Computed values

antipolar o-HfO2 (Pbca) with 6.25% Lu cation substitution compensated by 1.56% vacancies on the O sublattice, coherent with the (111) plane of the polar phase at 0% biaxial strain, in its own most stable orientation, one SQS supercell (Hf30Lu2O63) by DFT-PBEsol (remark: not checked against measurements) => energy difference from the polar Pca2_1 film, E − E_film(Pca2_1) -12.6 meV per formula unit
antipolar o-Hf0.5Zr0.5O2 (Pbca) with 3.12% Ba cation substitution compensated by 1.56% vacancies on the O sublattice, coherent with the (111) plane of the polar phase at -1% biaxial strain, in its own most stable orientation, one SQS supercell (Zr16Hf15BaO63) by r²SCAN+rVV10 (remark: not checked against measurements) => energy difference from the polar Pca2_1 film, E − E_film(Pca2_1) -22.7 meV per formula unit